DFT results

r2SCAN run on ω-zirconium finished: formation energy per atom = 0.00 eV per atom
r2SCAN+rVV10 run on orthorhombic CrO2F2 (chromyl fluoride) (space group Fdd2) finished: formation energy per atom = -2.00 eV per atom
r2SCANh run on SrCa2Ti2O7 (space group I4/mmm) finished: formation energy per atom = -3.42 eV per atom
r2SCAN run on tetragonal Ga2GeSe (space group P-4m2) finished: formation energy per atom = -0.34 eV per atom
r2SCAN run on trigonal Sc2OsCl2 (space group P-3m1) finished: formation energy per atom = -1.35 eV per atom
PBE run on orthorhombic HgCoAlO4 (space group Imma) finished: formation energy per atom = -1.45 eV per atom
r2SCAN run on EuH3 (space group Fm-3m) finished: formation energy per atom = -0.41 eV per atom
r2SCAN+rVV10 run on monoclinic Cd3AsI3 (space group Pm) finished: formation energy per atom = -0.50 eV per atom
r2SCAN run on Ta4Ir5P5 (space group I-4) finished: formation energy per atom = -0.59 eV per atom
r2SCAN+rVV10 run on monoclinic SnCl2 (stannous chloride) (space group P2_1/c) finished: formation energy per atom = -1.20 eV per atom [measured: SnCl2 (phase not stated): formation enthalpy = -325.1 kJ/mol (298 K, marked uncertain)]
HSE06 run on monoclinic NaMnF4 (space group C2/m) finished: formation energy per atom = -2.83 eV per atom
r2SCAN run on tetragonal MoGeSi (space group P4/mmm), spin polarization neglected finished: formation energy per atom = -0.26 eV per atom
r2SCAN run on trigonal Cs2NiSb2 (space group P3_121) finished: formation energy per atom = -0.30 eV per atom
r2SCAN run on hexagonal YMnGa (space group P6_3/mmc) finished: formation energy per atom = -0.46 eV per atom
r2SCAN run on rhombohedral PtTiS2 (space group R-3m) finished: formation energy per atom = -0.96 eV per atom
r2SCAN+U run on rhombohedral BiUO4 (space group R-3m) finished: formation energy per atom = -2.62 eV per atom